Computed values

## wurtzite SiGe (space group P63mc)
GGA-PBEsol results
energy of mixing from Si and Ge in the P63/mmc structure: 15.71 meV/atom